First-principles data

amorphous In43Ge30Sn14Ga13 oxide by r²SCAN with HSE06's shift (remark: a learned potential made the glass) -> refractive index at 633 nm 1.992
melt-quenched amorphous 39.4Ga<sub>2</sub>O<sub>3</sub>-42.5ZnO-18.1In<sub>2</sub>O<sub>3</sub> (mol%) by r²SCAN with HSE06's shift (remark: a learned potential made the glass) -> refractive index at 633 nm 1.985
melt-quenched amorphous 42.6B<sub>2</sub>O<sub>3</sub>-36.1SiO<sub>2</sub>-14.8Al<sub>2</sub>O<sub>3</sub>-6.6La<sub>2</sub>O<sub>3</sub> (mol%) by r²SCAN with HSE06's shift (remark: a learned potential made the glass) -> refractive index at 633 nm 1.531
amorphous Si88H12 at 2.144 g/cm³ by r²SCAN with HSE06's shift (remark: a learned potential made the glass; this method failed a lab check: refractive index) -> refractive index at 633 nm 3.931
melt-quenched amorphous 30.5MgO-28.2SnO<sub>2</sub>-28.2ZnO-13Al<sub>2</sub>O<sub>3</sub> (mol%) by r²SCAN with HSE06's shift (remark: a learned potential made the glass) -> refractive index at 633 nm 1.873
amorphous Hf30Zn27Sn25Ga18 oxide by r²SCAN with HSE06's shift (remark: a learned potential made the glass) -> refractive index at 633 nm 2.014
melt-quenched amorphous 56.2Ga<sub>2</sub>O<sub>3</sub>-28.1MgO-15.6SnO<sub>2</sub> (mol%) by r²SCAN with HSE06's shift (remark: a learned potential made the glass) -> refractive index at 633 nm 1.881
amorphous Si73C20H7 at 2.501 g/cm³ by r²SCAN with HSE06's shift (remark: a learned potential made the glass; this method failed a lab check: refractive index) -> refractive index at 633 nm 3.863